Simulation summary

compound, space group, system, method, remark, specific surface energy [J/m^2]
D019 Co₃Ti, -, "(101̄0) face, film 8.7 angstroms in thickness", MACE-MPA-0 (machine-learned potential), -, 2.26
La8AgCu2, C2/m, "(110) surface, 5.0 Å film", HSE, doubtful: it includes the strain energy of another functional's geometry, 0.79
tetragonal GaAg₂SrS₄, I4̄2m, "(100) face, film 13.5 angstroms in thickness", r2SCAN+D3(BJ), doubtful: it includes the strain energy of another functional's geometry, 0.64
rhombohedral CuNi₂Co, R3̄m, "(112̄0) face, film 7.4 angstroms in thickness", BEEF-vdW, doubtful: it includes the strain energy of another functional's geometry, 2.10